Calculated properties

Formula, System, Functional, Remark, Saddle-point energy relative to the isolated reactants [eV], "Change in transition-state energy on inhibition, inhibited minus uninhibited, most favourable site on each surface [eV]"
a-HfO2 (6.7 OH/nm²), "reaction O-H* + HfCl4 → O-HfCl3* + HCl at a full inhibitor layer of butyl(dimethylamino)dimethylsilane (bound by SiMe2(nBu)(NMe2) + H* → SiC6H15* + C2H7N; 2.5 per nm²), 1.19 nm² cell", ωB97M-V//r2SCAN+rVV10, not checked against measurements; one patch of a glass that a learned potential made; the top may be a constrained point on the way into the layer, 0.79, 2.39